Relaxed structures from a DFT study of a Ge vacancy near the interface of SiO2 on Ge(001)

They can include metastable forms and reference structures, such as a clean host or a free molecule. Learned potentials proposed many of the starting structures, and made any amorphous part.

A periodic cell (Ge95H4O71Si30, charge +2, net moment 2 μB), relaxed in r2SCAN:
200
Lattice="11.3532 0 0 0 11.3532 0 -0.0758 -0.4005 28.642" pbc="T T T"
O 8.134 7.873 0.001
O 0.01 5.682 0.372
O 5.65 11.215 0.375
Ge 9.838 10.122 0.583
Ge 6.927 6.862 0.785
Ge 10.28 4.375 0.864
Ge 6.708 1.115 1.037
Ge 3.677 3.699 1.036
Ge 4.516 10.037 1.025
Ge 2.026 1.85 1.083
Ge 1.155 6.793 1.135
Ge 11.172 8.583 2.142
Ge 8.441 5.471 2.164
Ge 0.067 2.728 2.293
Ge 5.656 8.325 2.326
Ge 8.462 11.258 2.261
Ge 5.476 2.729 2.377
Ge 2.733 5.463 2.431
Ge 2.864 11.291 2.374
Ge 9.909 1.321 3.646
Ge 9.829 7.028 3.572
Ge 1.34 9.832 3.635
Ge 7.044 4.112 3.66
Ge 4.199 6.94 3.717
Ge 7.107 9.775 3.701
Ge 4.237 1.267 3.877
Ge 1.332 4.115 3.866
Ge 8.479 2.715 5.103
Ge 5.652 5.539 5.131
Ge 11.235 5.622 5.123
Ge 2.756 8.398 5.095
Ge 8.493 8.366 5.147
Ge 11.317 11.249 5.109
Ge 5.692 11.178 5.195
Ge 2.788 2.7 5.256
Ge 9.857 4.166 6.536
Ge 1.352 6.988 6.545
Ge 7.056 6.961 6.548
Ge 4.194 9.783 6.543
Ge 9.918 9.806 6.534
Ge 1.355 1.273 6.593
Ge 7.102 1.287 6.565
Ge 4.243 4.141 6.584
Ge 5.666 2.707 7.993
Ge 11.292 2.737 7.965
Ge 2.791 5.566 7.98
Ge 8.461 5.557 8.001
Ge 5.62 8.368 7.964
Ge 11.319 8.405 8.005
Ge 2.796 11.212 7.996
Ge 8.514 11.215 7.99
Ge 4.229 1.287 9.392
Ge 9.923 1.303 9.394
Ge 1.377 4.121 9.391
Ge 7.067 4.134 9.419
Ge 4.224 6.974 9.403
Ge 9.887 6.978 9.415
Ge 1.383 9.815 9.428
Ge 7.045 9.789 9.366
Ge 2.799 2.68 10.837
Ge 8.495 2.689 10.815
Ge 5.624 5.545 10.834
Ge -0.017 5.553 10.824
Ge 2.848 8.443 10.842
Ge 8.445 8.408 10.835
Ge 5.631 11.2 10.82
Ge 0.027 -0.064 10.865
Ge 7.054 1.277 12.205
Ge 4.241 4.087 12.232
Ge 9.948 4.07 12.207
Ge 1.451 6.978 12.193
Ge 9.861 9.896 12.193
Ge 6.997 7.003 12.254
Ge 4.17 9.918 12.328
Ge 1.544 1.206 12.373
Ge 11.272 8.399 13.467
Ge 8.411 5.445 13.576
Ge 2.832 5.529 13.626
Ge 8.424 -0.117 13.7
Ge 5.561 2.549 13.652
Ge 0.036 2.668 13.723
Ge 5.576 8.45 13.787
Ge 3.919 1.071 14.82
Ge 9.927 6.874 14.796
Ge 6.998 4.021 14.979
Ge 9.79 1.387 15.11
Ge 1.406 4.163 15.09
Ge 4.116 6.987 15.159
Ge 7.038 9.845 15.208
Ge 0.883 9.44 15.485
Ge 0.348 6.043 16.247
Ge 8.814 8.459 16.243
Ge 3.158 2.952 16.307
Ge 8.718 3.119 16.443
Ge 5.522 5.341 16.36
Ge 5.418 -0.094 16.502
Ge 2.185 7.692 16.546
O 10.354 9.463 16.488
Ge 11.008 -0.142 16.593
H 9.782 4.194 16.628
O 4.27 4.212 16.923
O 6.419 1.111 17.326
O 6.671 5.757 17.676
O 2.481 2.333 17.835
O 10.775 5.963 17.766
O 8.408 7.822 17.824
O 4.575 10.382 17.815
H 2.501 7.975 18.008
O 8.347 2.625 18.101
O 5.794 8.101 18.102
O 11.187 0.079 18.311
Si 7.067 7.143 18.442
Si 6.953 1.962 18.601
O 1.261 4.509 18.705
Si 5.17 9.349 18.924
O 5.897 3.092 19.004
Si 2.214 3.276 19.124
Si 0.102 5.53 19.177
O 8.892 10.598 19.335
Si 10.484 10.736 19.612
O 3.546 3.94 19.717
O 11.024 9.238 19.847
O 6.36 9.979 19.792
O 7.169 1.09 19.931
O 0.738 6.846 19.87
O 4.043 8.79 19.918
O 7.375 7.029 20.042
O 10.369 4.805 20.101
Si 5.074 3.831 20.158
Si 7.577 10.918 20.228
O 1.544 2.418 20.318
O 5.587 5.332 20.377
Si 0.459 8.175 20.752
O 10.8 0.308 20.883
Si 6.893 5.899 21.12
O 8.027 4.758 21.249
O 1.836 8.871 21.244
O 9.502 2.574 21.26
Si 9.529 4.191 21.33
Si 3.372 8.373 21.325
O 3.322 6.754 21.483
O 5.187 3.112 21.604
O 1.635 4.547 21.84
O 7.875 10.699 21.789
Si 1.6 2.9 21.872
Si 10.419 1.435 21.976
O 11.024 7.703 22.09
Si 2.617 5.69 22.491
O 4.161 9.091 22.543
O 0.365 2.166 22.59
O 6.474 6.389 22.617
O 2.913 2.424 22.664
O 10.271 4.599 22.714
Si 4.246 3.305 22.911
Si 8.156 0.089 23.201
O 9.65 0.692 23.189
O 3.812 4.846 23.197
O 7.142 1.326 23.412
O 1.71 6.588 23.487
O 4.845 0.133 23.559
Si 0.311 7.417 23.559
Si 4.321 9.995 23.881
O 8.284 5.32 24.133
Si 7.031 6.313 24.149
Si 5.758 1.278 24.239
O 5.045 2.72 24.166
Si 9.875 5.149 24.174
O 0.569 8.848 24.251
O 10.616 6.559 24.431
O 7.912 10.371 24.382
O 7.518 7.796 24.533
O 2.873 10.168 24.561
O 5.444 9.351 24.872
Si 7.043 9.222 25.108
Si 1.607 9.5 25.285
O 10.205 4.147 25.405
O 6.097 5.73 25.367
O 6.059 1.014 25.819
O 8.273 2.457 26.06
O 2.193 8.325 26.24
O 0.801 10.586 26.193
Si 9.181 3.7 26.575
H 9.59 7.861 26.613
O 7.446 9.245 26.694
Si 6.854 2.068 26.755
Si 6.516 4.993 26.767
O 5.991 3.457 26.86
O 8.148 4.932 26.934
Si 8.618 8.49 27.528
Si 2.448 8.361 27.824
Si 0.828 10.868 27.786
O 9.927 3.244 27.933
O 1.701 0.85 28.064
O 5.928 5.792 28.067
O 7.207 1.484 28.211
H 3.963 3.655 28.247
O 3.959 8.809 28.181
O 2.09 6.921 28.432
O 1.477 9.519 28.473
O 10.768 -0.301 28.556

A periodic cell (Ge95H4O71Si30, charge -4), relaxed in r2SCAN:
200
Lattice="11.3532 0 0 0 11.3532 0 -0.0758 -0.4005 28.642" pbc="T T T"
O 11.318 5.779 0.342
O 5.622 11.312 0.33
Ge 9.781 10.178 0.674
Ge 6.934 6.899 0.768
Ge 10.26 4.455 0.882
Ge 3.596 3.766 1.016
Ge 4.49 10.133 1.016
Ge 6.667 1.186 1.085
Ge 1.957 1.909 1.062
Ge 1.103 6.863 1.174
Ge 8.398 5.515 2.16
Ge 11.138 8.656 2.172
Ge 2.827 0.018 2.342
Ge 8.406 -0.003 2.304
Ge 0.027 2.81 2.29
Ge 5.641 8.407 2.261
Ge 5.412 2.819 2.35
Ge 2.678 5.53 2.436
Ge 9.773 7.096 3.585
Ge 1.303 9.936 3.64
Ge 9.865 1.419 3.673
Ge 6.978 4.186 3.666
Ge 4.166 7.029 3.688
Ge 7.05 9.841 3.721
Ge 4.173 1.359 3.869
Ge 1.287 4.186 3.886
Ge 11.266 -0.014 5.108
Ge 8.41 2.801 5.103
Ge 5.598 5.633 5.114
Ge 11.191 5.704 5.11
Ge 8.441 8.444 5.143
Ge 2.721 8.493 5.061
Ge 5.626 11.276 5.167
Ge 2.727 2.774 5.254
Ge 9.788 4.267 6.525
Ge 1.306 7.097 6.522
Ge 4.12 9.902 6.531
Ge 9.856 9.903 6.539
Ge 1.269 1.382 6.612
Ge 7.032 1.369 6.567
Ge 4.184 4.225 6.573
Ge 6.981 7.065 6.551
Ge 2.74 5.676 7.928
Ge 5.565 8.511 7.932
Ge 2.711 -0.033 7.986
Ge 8.441 -0.039 7.983
Ge 5.578 2.776 7.988
Ge 11.193 2.846 7.968
Ge 8.393 5.654 7.976
Ge 11.273 8.514 7.983
Ge 1.329 4.237 9.342
Ge 4.138 7.131 9.34
Ge 4.139 1.366 9.425
Ge 9.817 1.401 9.427
Ge 7 4.214 9.388
Ge 9.819 7.085 9.387
Ge 1.291 9.948 9.437
Ge 6.958 9.935 9.388
Ge 5.584 5.707 10.704
Ge 2.641 2.752 10.806
Ge 11.264 5.647 10.758
Ge 8.398 8.535 10.798
Ge 2.82 8.606 10.784
Ge 5.45 -0.148 10.875
Ge 11.31 0.11 10.888
Ge 8.337 2.763 10.859
Ge 4.145 4.291 12.025
Ge 1.316 7.191 12.063
Ge 9.877 4.161 12.172
Ge 6.976 7.09 12.203
Ge 9.764 10.027 12.209
Ge 6.833 1.337 12.286
Ge 1.57 1.201 12.471
Ge 3.898 10.061 12.501
Ge 2.736 5.726 13.398
Ge 8.477 5.639 13.49
Ge -0.017 8.666 13.494
Ge 11.302 2.715 13.594
Ge 5.388 2.887 13.601
Ge 5.475 8.475 13.613
Ge 8.295 -0.017 13.767
Ge 10 7.063 14.743
Ge 1.488 4.211 14.831
Ge 7.093 4.165 14.839
Ge 4.094 6.993 15.046
Ge 1.553 10.015 14.998
Ge 9.906 1.309 15.143
Ge 6.78 9.857 15.162
Ge 3.565 2.907 15.416
Ge 0.485 6.134 16.1
Ge 5.487 5.29 16.225
Ge 8.641 8.508 16.16
Ge 8.726 3.071 16.321
Ge 2.187 7.953 16.266
Ge 11.044 10.828 16.481
Ge 5.08 -0.117 16.649
Ge 2.719 0.92 16.604
H 9.722 4.196 16.612
O 4.364 3.973 16.66
O 9.709 9.71 16.875
O 6.357 0.988 17.306
O 8.312 7.481 17.591
O 10.992 5.933 17.699
O 6.405 5.572 17.762
H 2.537 8.091 17.758
O 8.229 2.652 18.007
O 2.732 1.976 18.144
O 5.809 8.023 18.103
O 11.274 -0.054 18.248
O 4.61 10.343 18.174
Si 7.007 6.952 18.344
Si 6.932 1.851 18.523
O 1.309 4.263 18.684
Si 5.285 9.208 19.049
O 5.847 2.885 19.113
Si 0.244 5.409 19.081
Si 2.301 3.081 19.172
O 9.037 10.411 19.497
Si 10.635 10.627 19.555
O 7.282 0.945 19.829
O 3.544 3.886 19.831
O 11.22 9.134 19.836
O 0.913 6.676 19.88
O 6.528 9.755 19.905
O 7.402 6.87 19.952
O 10.459 4.769 20.05
O 4.262 8.55 20.104
Si 5.076 3.697 20.224
Si 7.678 10.802 20.236
O 1.581 2.353 20.451
O 5.63 5.173 20.48
Si 0.611 8.031 20.707
O 10.934 0.209 20.87
Si 6.967 5.798 21.08
O 9.63 2.507 21.216
O 8.117 4.672 21.247
Si 9.632 4.129 21.265
O 1.964 8.719 21.293
Si 3.489 8.218 21.442
O 3.426 6.61 21.647
O 5.172 2.997 21.7
O 7.855 10.683 21.839
Si 10.505 1.334 21.936
Si 1.632 2.817 21.983
O 1.669 4.461 22.013
O 11.146 7.583 22.055
Si 2.668 5.587 22.636
O 6.58 6.371 22.573
O 0.392 2.065 22.679
O 10.332 4.545 22.682
O 4.203 8.973 22.694
O 2.922 2.331 22.819
Si 4.266 3.204 23.016
Si 8.195 0.057 23.219
O 9.695 0.628 23.157
O 3.845 4.736 23.366
O 7.202 1.306 23.483
O 4.925 0.056 23.637
O 1.773 6.532 23.605
Si 0.377 7.371 23.55
Si 4.366 9.931 23.979
Si 9.928 5.107 24.131
O 8.341 5.292 24.099
Si 7.095 6.291 24.113
O 0.614 8.829 24.207
Si 5.828 1.211 24.318
O 5.079 2.63 24.266
O 10.649 6.529 24.4
O 7.949 10.346 24.415
O 7.567 7.774 24.529
O 2.91 10.155 24.635
O 5.491 9.302 24.975
Si 7.101 9.187 25.153
O 6.143 5.702 25.312
Si 1.597 9.493 25.295
O 10.252 4.112 25.369
O 6.141 0.965 25.893
O 8.331 2.437 26.074
O 0.767 10.595 26.152
O 2.132 8.312 26.262
Si 9.232 3.699 26.566
Si 6.557 4.997 26.741
H 9.738 8.032 26.661
O 7.503 9.221 26.723
Si 6.919 2.067 26.8
O 6.045 3.453 26.833
O 8.189 4.931 26.863
Si 8.692 8.518 27.594
Si 0.75 10.903 27.759
O 9.98 3.296 27.924
Si 2.41 8.416 27.85
O 1.607 0.893 28.022
O 5.955 5.812 28.006
O 3.905 8.935 28.138
H 3.865 3.738 28.222
O 7.265 1.539 28.265
O 1.401 9.562 28.447
O 10.664 -0.286 28.463
O 2.097 6.986 28.486
O 8.145 7.326 28.512

A periodic cell (Ge95H4O71Si30, charge -4), relaxed in r2SCAN:
200
Lattice="11.3532 0 0 0 11.3532 0 -0.0758 -0.4005 28.642" pbc="T T T"
O 0.001 5.693 0.353
O 5.65 11.221 0.364
Ge 9.807 10.109 0.685
Ge 6.943 6.869 0.793
Ge 10.279 4.383 0.892
Ge 6.69 1.124 1.071
Ge 1.994 1.846 1.114
Ge 3.639 3.692 1.062
Ge 4.516 10.053 1.066
Ge 1.136 6.79 1.172
Ge 8.434 5.473 2.165
Ge 11.171 8.578 2.184
Ge 0.053 2.745 2.317
Ge 5.668 8.341 2.324
Ge 8.438 11.294 2.31
Ge 5.457 2.738 2.384
Ge 2.857 11.298 2.382
Ge 2.713 5.468 2.457
Ge 9.818 7.022 3.614
Ge 9.901 1.343 3.7
Ge 7.027 4.122 3.681
Ge 4.199 6.948 3.736
Ge 1.337 9.85 3.67
Ge 7.098 9.781 3.752
Ge 4.221 1.271 3.904
Ge 1.324 4.117 3.913
Ge 8.452 2.729 5.129
Ge 5.641 5.545 5.15
Ge 2.753 8.406 5.107
Ge 11.306 11.256 5.138
Ge 11.23 5.627 5.151
Ge 8.486 8.369 5.172
Ge 5.666 11.185 5.214
Ge 2.775 2.693 5.278
Ge 1.333 1.285 6.64
Ge 7.072 1.292 6.595
Ge 4.226 4.138 6.613
Ge 9.837 4.179 6.567
Ge 1.348 7.006 6.577
Ge 7.034 6.974 6.583
Ge 4.173 9.79 6.584
Ge 9.907 9.814 6.575
Ge 5.621 2.689 8.028
Ge 11.269 2.759 7.994
Ge 2.78 5.572 7.988
Ge 8.438 5.565 8.023
Ge 5.607 8.376 7.997
Ge 11.322 8.428 8.038
Ge 2.768 11.214 8.029
Ge 8.482 11.223 8.001
Ge 9.893 1.304 9.408
Ge 1.38 4.136 9.425
Ge 7.038 4.127 9.438
Ge 4.186 6.984 9.433
Ge 9.876 6.986 9.439
Ge 7.015 9.823 9.408
Ge 4.193 1.268 9.464
Ge 1.366 9.834 9.502
Ge 8.458 2.686 10.83
Ge 5.6 5.539 10.838
Ge 11.321 5.567 10.846
Ge 8.443 8.423 10.84
Ge 0.016 0.028 10.89
Ge 2.696 2.623 10.883
Ge 2.892 8.483 10.883
Ge 5.544 11.123 10.887
Ge 6.997 1.257 12.21
Ge 4.203 4.056 12.218
Ge 9.913 4.079 12.234
Ge 1.411 7.048 12.202
Ge 9.875 9.914 12.192
Ge 7.003 6.989 12.255
Ge 1.596 1.086 12.545
Ge 3.99 10.021 12.541
Ge 2.798 5.527 13.58
Ge 8.468 5.528 13.561
Ge 0.055 8.612 13.564
Ge 8.403 -0.114 13.694
Ge -0.01 2.65 13.664
Ge 5.546 2.557 13.685
Ge 5.54 8.414 13.666
Ge 3.819 0.974 14.756
Ge 9.97 7.039 14.754
Ge 7.072 4.035 14.944
Ge 1.664 10.012 14.983
Ge 9.9 1.234 15.143
Ge 1.351 4.189 15.068
Ge 4.135 6.952 15.1
Ge 6.953 9.801 15.147
Ge 0.414 6.202 16.145
Ge 3.121 2.903 16.204
Ge 8.719 8.484 16.224
Ge 5.48 5.266 16.299
Ge 2.21 7.935 16.283
Ge 5.407 -0.044 16.437
Ge 8.803 3.028 16.361
Ge 11.122 10.827 16.454
H 9.859 4.115 16.571
O 4.261 4.118 16.895
O 9.962 9.543 16.886
O 6.553 0.979 17.379
O 10.88 6.085 17.735
O 8.26 7.638 17.728
O 2.458 2.324 17.802
O 6.427 5.671 17.794
H 2.53 8.079 17.78
O 4.564 10.444 17.818
O 8.368 2.696 18.086
O 5.693 8.097 18.129
O 11.281 -0.007 18.203
Si 6.928 7.077 18.406
Si 7.036 1.936 18.567
O 1.284 4.522 18.744
Si 5.146 9.403 18.888
O 5.908 3.003 19.006
Si 2.228 3.263 19.065
Si 0.153 5.598 19.118
O 8.922 10.551 19.336
Si 10.529 10.727 19.474
O 3.558 3.902 19.72
O 6.361 10.008 19.759
O 7.287 1.113 19.949
O 0.818 6.857 19.913
O 11.051 9.249 19.9
O 7.259 7.021 20.033
O 4.043 8.898 19.964
Si 5.085 3.74 20.137
O 10.393 4.917 20.079
Si 7.605 10.91 20.178
O 1.573 2.41 20.296
O 5.58 5.218 20.501
O 10.805 0.353 20.755
Si 0.49 8.184 20.764
Si 6.88 5.896 21.129
O 9.54 2.641 21.189
Si 9.573 4.256 21.282
O 8.068 4.814 21.28
Si 3.395 8.396 21.331
O 1.851 8.871 21.332
O 3.37 6.769 21.466
O 5.157 2.969 21.577
Si 1.605 2.896 21.832
O 1.657 4.544 21.831
O 7.841 10.658 21.765
Si 10.426 1.452 21.852
O 11.051 7.685 22.108
Si 2.662 5.682 22.442
O 0.358 2.163 22.536
O 6.497 6.414 22.641
O 4.182 9.059 22.595
O 2.88 2.417 22.695
O 10.304 4.612 22.699
Si 4.247 3.26 22.876
Si 8.164 0.085 23.133
O 9.646 0.71 23.071
O 3.858 4.821 23.136
O 7.151 1.322 23.384
O 1.771 6.568 23.472
O 4.854 0.127 23.559
Si 0.369 7.394 23.554
Si 4.351 9.985 23.905
O 8.33 5.357 24.133
Si 5.778 1.273 24.224
O 5.045 2.704 24.151
Si 9.914 5.14 24.165
Si 7.067 6.335 24.162
O 0.628 8.823 24.255
O 7.958 10.388 24.348
O 10.695 6.526 24.448
O 7.557 7.815 24.562
O 2.913 10.16 24.609
O 5.497 9.373 24.888
Si 7.102 9.257 25.119
Si 1.636 9.482 25.317
O 10.218 4.113 25.383
O 6.133 5.74 25.372
O 6.088 1.003 25.797
O 8.304 2.423 26.06
O 0.811 10.571 26.193
O 2.211 8.305 26.265
Si 9.208 3.674 26.579
H 9.676 8.032 26.629
O 7.508 9.33 26.691
Si 6.877 2.051 26.757
O 6.013 3.441 26.804
Si 6.537 4.982 26.777
O 8.168 4.9 26.904
Si 8.649 8.545 27.567
Si 0.795 10.852 27.801
O 9.961 3.244 27.927
Si 2.448 8.354 27.863
O 1.65 0.84 28.071
O 5.931 5.735 28.078
O 7.196 1.475 28.209
O 3.947 8.829 28.198
H 3.905 3.642 28.262
O 8.035 7.357 28.442
O 10.708 -0.348 28.507
O 2.086 6.914 28.451
O 1.448 9.503 28.47

A periodic cell (Ge95H4O71Si30, charge -3, net moment 1 μB), relaxed in r2SCAN:
200
Lattice="11.3532 0 0 0 11.3532 0 -0.0758 -0.4005 28.642" pbc="T T T"
O 11.31 5.776 0.346
O 5.617 11.305 0.334
Ge 9.785 10.175 0.666
Ge 6.93 6.902 0.772
Ge 10.256 4.45 0.884
Ge 3.6 3.763 1.011
Ge 4.484 10.127 1.014
Ge 6.671 1.179 1.071
Ge 1.959 1.908 1.06
Ge 1.103 6.861 1.162
Ge 8.399 5.518 2.157
Ge 11.14 8.652 2.165
Ge 2.823 0.016 2.34
Ge 8.406 -0.011 2.296
Ge 0.028 2.806 2.286
Ge 5.416 2.812 2.34
Ge 5.634 8.405 2.262
Ge 2.677 5.528 2.425
Ge 9.775 7.095 3.579
Ge 1.301 9.929 3.636
Ge 9.867 1.411 3.662
Ge 6.98 4.183 3.655
Ge 4.163 7.023 3.682
Ge 7.047 9.839 3.713
Ge 4.173 1.359 3.861
Ge 1.288 4.184 3.876
Ge 11.263 -0.022 5.101
Ge 8.414 2.797 5.089
Ge 5.599 5.628 5.103
Ge 11.188 5.696 5.099
Ge 8.436 8.439 5.132
Ge 2.719 8.484 5.056
Ge 2.728 2.774 5.246
Ge 5.625 11.272 5.157
Ge 9.79 4.259 6.516
Ge 1.301 7.085 6.51
Ge 6.984 7.054 6.542
Ge 4.123 9.895 6.519
Ge 9.849 9.894 6.527
Ge 1.272 1.372 6.598
Ge 7.037 1.366 6.55
Ge 4.187 4.226 6.563
Ge 2.739 5.668 7.924
Ge 5.564 8.502 7.92
Ge 2.713 -0.042 7.972
Ge 8.436 -0.047 7.97
Ge 5.594 2.782 7.967
Ge 11.195 2.833 7.956
Ge 8.395 5.645 7.968
Ge 11.258 8.493 7.963
Ge 1.324 4.227 9.332
Ge 4.143 7.123 9.333
Ge 4.157 1.368 9.386
Ge 9.808 1.398 9.409
Ge 7.004 4.214 9.387
Ge 9.817 7.068 9.384
Ge 1.28 9.927 9.398
Ge 6.963 9.913 9.378
Ge 5.582 5.704 10.707
Ge 5.477 -0.12 10.847
Ge 11.283 0.059 10.848
Ge 2.685 2.766 10.773
Ge 11.267 5.631 10.758
Ge 8.397 8.521 10.801
Ge 2.781 8.58 10.765
Ge 8.341 2.754 10.857
Ge 4.157 4.29 12.039
Ge 1.306 7.169 12.076
Ge 9.901 4.128 12.168
Ge 6.956 7.098 12.207
Ge 9.763 10.002 12.217
Ge 1.561 1.189 12.348
Ge 6.845 1.338 12.293
Ge 3.909 10.062 12.406
Ge 2.739 5.717 13.408
Ge 8.478 5.615 13.504
Ge -0.026 8.64 13.509
Ge -0.003 2.678 13.637
Ge 5.395 2.879 13.608
Ge 5.453 8.499 13.663
Ge 8.302 -0.026 13.767
Ge 9.99 7.043 14.758
Ge 7.105 4.14 14.851
Ge 1.514 4.204 14.859
Ge 1.56 9.969 14.995
Ge 9.919 1.285 15.149
Ge 4.085 6.981 15.068
Ge 6.783 9.884 15.188
Ge 3.583 2.891 15.437
Ge 0.468 6.113 16.123
Ge 5.511 5.28 16.24
Ge 8.632 8.496 16.172
Ge 8.743 3.052 16.34
Ge 2.171 7.924 16.294
Ge 11.06 10.801 16.478
Ge 2.693 0.918 16.625
H 9.738 4.179 16.623
Ge 5.07 -0.099 16.669
O 4.382 3.968 16.664
O 9.717 9.696 16.861
O 6.332 1.022 17.312
O 8.306 7.494 17.613
O 10.966 5.907 17.707
O 6.43 5.559 17.768
H 2.522 8.082 17.781
O 8.252 2.618 18.015
O 2.703 1.988 18.136
O 5.788 7.991 18.114
O -0.031 -0.085 18.229
O 4.617 10.333 18.172
Si 7.007 6.946 18.368
Si 6.924 1.865 18.539
O 1.242 4.223 18.724
O 5.875 2.939 19.113
Si 0.21 5.404 19.105
Si 5.296 9.2 19.051
Si 2.301 3.091 19.184
O 9.05 10.493 19.458
Si 10.652 10.641 19.549
O 3.551 3.959 19.729
O 7.232 0.949 19.845
O 11.184 9.133 19.848
O 0.898 6.683 19.866
O 6.573 9.736 19.858
O 7.41 6.859 19.969
O 10.414 4.804 20.078
O 4.28 8.576 20.126
Si 5.054 3.734 20.204
Si 7.685 10.812 20.221
O 1.691 2.337 20.499
O 5.614 5.198 20.511
Si 0.602 8.035 20.706
O 10.971 0.239 20.844
Si 6.959 5.804 21.11
O 9.629 2.512 21.217
Si 9.612 4.134 21.294
O 8.09 4.66 21.286
O 1.957 8.739 21.263
Si 3.48 8.244 21.449
O 5.077 2.994 21.659
O 3.415 6.637 21.652
O 7.872 10.662 21.819
Si 10.516 1.341 21.925
Si 1.655 2.825 22.024
O 1.691 4.471 22.013
O 11.156 7.579 22.059
Si 2.677 5.607 22.647
O 6.577 6.387 22.598
O 0.389 2.082 22.675
O 10.323 4.546 22.706
O 4.175 9.003 22.707
O 2.904 2.362 22.931
Si 4.264 3.229 23.031
O 9.714 0.606 23.133
Si 8.211 0.042 23.198
O 3.865 4.769 23.371
O 7.224 1.298 23.451
O 4.921 0.089 23.62
O 1.775 6.538 23.62
Si 0.383 7.381 23.558
Si 4.357 9.97 23.983
O 8.34 5.309 24.128
Si 7.087 6.3 24.14
O 5.148 2.671 24.238
Si 9.927 5.124 24.152
O 0.625 8.846 24.198
Si 5.852 1.228 24.291
O 10.65 6.547 24.41
O 7.958 10.345 24.402
O 7.548 7.783 24.561
O 2.907 10.2 24.651
O 5.486 9.343 24.975
Si 7.094 9.209 25.157
O 6.136 5.703 25.336
Si 1.597 9.515 25.293
O 10.255 4.135 25.395
O 6.153 0.971 25.868
O 8.332 2.449 26.07
O 0.751 10.599 26.159
O 2.137 8.33 26.253
Si 9.229 3.708 26.577
H 9.717 8.025 26.654
O 7.501 9.258 26.728
Si 6.921 2.065 26.79
O 6.041 3.446 26.849
Si 6.55 4.991 26.759
O 8.181 4.932 26.893
Si 8.68 8.527 27.586
Si 2.406 8.416 27.842
Si 0.75 10.905 27.763
O 9.971 3.286 27.935
O 1.611 0.894 28.024
O 5.943 5.798 28.031
O 3.904 8.923 28.144
O 7.268 1.518 28.25
H 3.866 3.733 28.217
O 1.403 9.563 28.45
O 10.673 -0.278 28.488
O 2.083 6.983 28.468
O 8.122 7.349 28.515
